[r²SCAN shifted to the HSE06 gap] LiPdIrF₆ (P-31c): ideal solar cell efficiency for a 0.5 μm thick absorber with direct absorption only = 7.7 %
[DFT-r2SCAN] MgGa₂V₃O₈ (C2): hull distance = 0.0 meV/atom, cohesive energy per atom = 5.66 eV atom⁻¹, theoretical density = 5.11 g/cc
[DFT-r2SCAN] TmAuGe (P63mc): gold electric field gradient (V_zz) = 12.1 ×10²¹ V/m², EFG asymmetry parameter η at the Au site = 0.00, absolute value of the nuclear quadrupole coupling constant of gold = 160 MHz, highest ν_NQR(Au) = 79.8 MHz
[r²SCAN+SOC] Ge3As2P (C2/m) (remark: The undoped crystal's own electrons and holes change the coefficient by 10 μV/K or more up to 10¹⁸ per cm³ at 600 K and up to 10¹⁹ at 900 K, and the second set's often at heavier doping and lower temperature too. Those values hang on the gap, and on giving electrons and holes the same relaxation time. r2SCAN usually makes a gap too narrow. HSE06 gives these bands a gap of 0.98 eV): number density of carriers of each sign without doping at 300 K = 4.2e+13 cm^-3
[DFT-r2SCAN] hexagonal BN, migration of the S_N–Va_N pair, doubly positive (remark: The guest and the vacancy have formal charges of one sign, so they may repel, and be kept together only by the definition; only the highest hops were relaxed with spin polarisation): barrier to migration along, but not necessarily only along, [0 0 1] = 5.00 eV
[DFT-r2SCAN] Sc3PN (Cmcm): hull distance = 46 meV/atom, cohesive energy per atom = 5.60 eV atom⁻¹, total DOS at the Fermi energy = 0.50 per eV per atom, unrenormalised electronic heat capacity coefficient = 5.90 mJ/(mol K²), theoretical density = 3.80 g/cc
[r²SCAN with HSE06 band edges] ZnInGaO₄ (R3m), Mg at the In position, growth conditions most conducive to defect formation: defect formation energy with E_F halfway between the VBM and CBM = 1.26 eV
[DFT-r2SCAN] AuSe (C2/c), Au-197 Moessbauer spectrometry: Au quadrupole splitting = -3.42 mm/s, gold electric field gradient (V_zz) = -29.1 ×10²¹ V/m², EFG asymmetry parameter η at the Au site = 0.82
[DFT-r2SCAN] Y₃Zn₂In (P4/mmm): computed band gap = 0.00 eV
[DFT-r2SCAN] LuIrSi (Pnma), Ir-193 Moessbauer spectrometry: Ir quadrupole splitting = -2.65 mm/s, iridium electric field gradient (V_zz) = -15.6 ×10²¹ V/m², EFG asymmetry parameter η at the Ir site = 0.80
[r²SCAN+SOC] FePt₆In (P4/mmm): MCA constant = 0.27 MJ/m³, E_MAE = 0.21 meV per magnetic atom
[r²SCAN+rVV10 with HSE06 band edges] ordered Mg₀.₂Cd₀.₈Se (I-4), Cd self-interstitial (remark: further charges may be stable): (2+/+) level relative to the valence band maximum = 1.84 eV, (2+/+) level's depth below the conduction band minimum = 0.09 eV, (+/0) level's depth below the conduction band minimum = 0.02 eV
[r²SCAN+U] Mn₃AlO₆ (P-1): hull distance = 89 meV/atom, total DOS at the Fermi energy = 0.11 per eV per atom, unrenormalised electronic heat capacity coefficient = 2.6 mJ/(mol K²), theoretical density = 4.37 g/cc
[r²SCAN with HSE06 band edges] Ba4B2ON4 (Cmce), Eu on Ba's site, site 8f at 0 0.19 0.31, in the growth that favours it most (remark: further charges may be stable): energy of formation for net charge +2 with the electron chemical potential at the VBM = -1.59 eV, energy of formation for net charge +1 with the electron chemical potential at the VBM = -1.36 eV, energy of formation for net charge 0 with the electron chemical potential at the VBM = 0.39 eV, energy of formation for net charge -1 with the electron chemical potential at the VBM = 4.22 eV
[DFT-r2SCAN] Ca₄AuSn₃ (P4/mmm), Au-197 Moessbauer spectrometry: Au quadrupole splitting = 1.41 mm/s, gold electric field gradient (V_zz) = 13.3 ×10²¹ V/m², EFG asymmetry parameter η at the Au site = 0.00
[DFT-r2SCAN] Y₄IrIn (F-43m): iridium electric field gradient (V_zz) = 28.6 ×10²¹ V/m², EFG asymmetry parameter η at the Ir site = 0.00, absolute value of the nuclear quadrupole coupling constant of iridium = 564 MHz, highest ν_NQR(Ir) = 282 MHz
[r²SCAN+SOC] TiFe₆Ga (P4/mmm): orbital moment μ_L of Ti for spins parallel to the c axis = -0.016 μB, orbital moment μ_L of Ga for spins parallel to the c axis = -0.002 μB, μ_orb of Ti (spins ∥ a) = -0.023 μB, μ_orb of Ga (spins ∥ a) = -0.001 μB
[r²SCAN+U] double perovskite Ca₂CrMoO₆: calcium electric field gradient (V_zz) = 1.87 ×10²¹ V/m², EFG asymmetry parameter η at the Ca site = 0.81, absolute value of the nuclear quadrupole coupling constant of calcium = 1.84 MHz, highest ν_NQR(Ca) = 0.367 MHz, chromium electric field gradient (V_zz) = 1.55 ×10²¹ V/m², EFG asymmetry parameter η at the Cr site = 0.08
[DFT-r2SCAN] Ca₄CuAu (C2/c), Au-197 Moessbauer spectrometry: Au quadrupole splitting = -1.48 mm/s, gold electric field gradient (V_zz) = -13.9 ×10²¹ V/m², EFG asymmetry parameter η at the Au site = 0.14
[r²SCAN with HSE06 band edges] scheelite-type KIO₄, K self-interstitial, equilibrated with the crystal's decomposition phases (remark: further charges may be stable): energy of formation for net charge +1 with the electron chemical potential at the VBM = -1.40 eV, energy of formation for net charge -1 with the electron chemical potential at the VBM = 6.79 eV
[DFT-HSE06] rhombohedral LaAlO3 (R-3c), Ca on La's site next to a vacancy of Al (remark: the host may rearrange around Ca_La–v_Al(+1); a lower state of Ca_La–v_Al(+1) may be missing; the host may rearrange around Ca_La–v_Al(0); a level of Ca_La–v_Al may be missing): (+/0) level relative to the valence band maximum = 0.73 eV, (+/0) level's depth below the conduction band minimum = 4.74 eV
[DFT-r2SCAN] MnCoSi₂ (P4/mmm): mean spins by Hirshfeld partitioning (Co) = 0.30 μB
[r²SCAN with HSE06 band edges] AgZnAlF6 (P-31c), Si on Al's site: (+/-) level relative to the valence band maximum = 3.87 eV, (+/-) level's depth below the conduction band minimum = 0.78 eV
[DD-RSH-CAM] CuMgVO₄ (Cmcm), Al at the Mg position (remark: further charges may be stable): (+/0) level relative to the valence band maximum = 2.13 eV, (+/0) level's depth below the conduction band minimum = 1.94 eV
[G0W0 from PBE] Ba₂ZnV₂O₈ (P2₁/c), geometry: r2SCAN: computed direct gap E_g^dir = 5.66 eV
[r²SCAN with HSE06 band edges] scheelite-type ZrGeO₄, Cl at the O position: (+/-) level's depth below the conduction band minimum = 0.86 eV
[r²SCAN with HSE06 band edges] WO₃ (P2₁/c), Cl at the O position, 4e position (0.25, 0.18, 0.49), grown under conditions most conducive to this defect (remark: further charges may be stable): energy of formation for net charge 0 with the electron chemical potential at the VBM = 1.44 eV
[r²SCAN+U shifted to the HSE06 gap] GdV₂O₄ (C2): index of refraction at 589 nm = 1.29
[DFT-r2SCAN] VCrCoIr (Pmmm): iridium electric field gradient (V_zz) = -9.14 ×10²¹ V/m², EFG asymmetry parameter η at the Ir site = 0.38, absolute value of the nuclear quadrupole coupling constant of iridium = 180 MHz, highest ν_NQR(Ir) = 92.3 MHz
[r²SCAN+SOC] TiFeIr₆ (P4/mmm): μ_orb of Fe (spins ∥ a) = 0.088 μB
[DFT-r2SCAN] Hf4GaGe (I422): energy of the lowest-lying plasmon = 17.05 eV, width of the energy range where the principal components of Re ε differ in sign = 0.00 eV
[r²SCAN with HSE06's shift] In₀.₁₃Se₀.₈₇ glass: computed band gap energy by the Tauc method = 1.508 eV, index of refraction at 1550 nm = 2.683